First-principles data

Formula & Symmetry & System & Method & Mean nearest-neighbour distance [Å] & Vertical distance between the film's topmost and bottommost nuclei [Å] & Shortest interatomic contact [Å] \\
\hline
tetragonal TiCoPtGa (100) & #119 & 9.6 Å thick & r²SCAN & 2.524 & 8.349 & 2.453 \\